Computed values

r²SCAN predicts that CaAgF5 (space group P-1) has a mean Bader basin volume (Ag) of 14.4 Å³, a mean Bader basin volume (Ca) of 11.8 Å³ and a mean Bader basin volume (F) of 14.7 Å³. r²SCAN predicts that SmPdHg (space group P-62m) has a mean Bader basin volume (Sm) of 18.9 Å³, a mean Bader basin volume (Pd) of 22.5 Å³ and a mean Bader basin volume (Hg) of 25.1 Å³. r²SCAN gives ZnMg8 (space group I4/mmm) a mean Bader basin volume (Mg) of 18.2 Å³ and a mean Bader basin volume (Zn) of 46.8 Å³. r2SCAN+rVV10 predicts that AlAsS3 (space group C2/m) has a mean Bader basin volume (Al) of 5.1 Å³, a mean Bader basin volume (As) of 22.5 Å³ and a mean Bader basin volume (S) of 29.4 Å³. r²SCAN gives Pd12CrSc3 (space group P4/mmm) a mean Bader basin volume (Sc) of 9.8 Å³, a mean Bader basin volume (Cr) of 11.0 Å³ and a mean Bader basin volume (Pd) of 17.3 Å³. r²SCAN gives RhRuHfMg (space group F-43m) a mean Bader basin volume (Mg) of 5.1 Å³, a mean Bader basin volume (Hf) of 13.1 Å³, a mean Bader basin volume (Ru) of 22.6 Å³ and a mean Bader basin volume (Rh) of 22.5 Å³. r2SCAN+U predicts that Np2AcF11 (space group Ibam) has a mean Bader basin volume (Ac) of 21.2 Å³, a mean Bader basin volume (Np) of 16.2 Å³ and a mean Bader basin volume (F) of 16.4 Å³. r2SCAN+rVV10 predicts that As5Te7At (space group Cm) has a mean Bader basin volume (As) of 21.9 Å³, a mean Bader basin volume (Te) of 35.0 Å³ and a mean Bader basin volume (At) of 39.8 Å³. r²SCAN predicts that Al3CuCa3Si2 (space group P-62m) has a mean Bader basin volume (Ca) of 13.4 Å³, a mean Bader basin volume (Cu) of 24.3 Å³, a mean Bader basin volume (Al) of 16.1 Å³ and a mean Bader basin volume (Si) of 33.0 Å³. r2SCAN+U gives Mn3OF8 (space group P-1) a mean Bader basin volume (Mn) of 7.2 Å³, a mean Bader basin volume (O) of 13.9 Å³ and a mean Bader basin volume (F) of 13.3 Å³. r²SCAN gives Ga2PdBa8 (space group C2/m) a mean Bader basin volume (Ba) of 39.1 Å³, a mean Bader basin volume (Pd) of 51.9 Å³ and a mean Bader basin volume (Ga) of 52.5 Å³. r2SCAN+U predicts that MnLi2P2O7 (space group P21/c) has a mean Bader basin volume (Li) of 3.2 Å³, a mean Bader basin volume (Mn) of 10.2 Å³, a mean Bader basin volume (P) of 2.8 Å³ and a mean Bader basin volume (O) of 15.7 Å³.